Calculated properties

compound  space group  functional  shear modulus of elasticity [GPa]  elastic modulus [GPa]
rhombohedral Ga3O3(PO4)  R3m  r2SCAN+rVV10  68  181
Cu2GaAlSe4  I-4  r2SCAN+rVV10  32  83
orthorhombic InGaS3  Cmc2_1  r2SCAN  15  38
Li3ScI6  C2  r2SCAN+rVV10  11  27
layered perovskite K2MgF4  -  r2SCAN  28  72
monoclinic Sn5Te7  C2/m  r2SCAN+rVV10  13  35
orthorhombic CaNb2O4  Pbcm  r2SCAN  88  224
orthorhombic LaNi2Si  Cmcm  r2SCAN  36  97
Sc4NiTe  Pnma  r2SCAN  36  92
orthorhombic Sc3Ni4Si4  Immm  r2SCAN  102  249
tetragonal Ba2ThS6  P4_2/nmc  r2SCAN  13  35
orthorhombic HfZr2N2  Immm  r2SCAN  104  267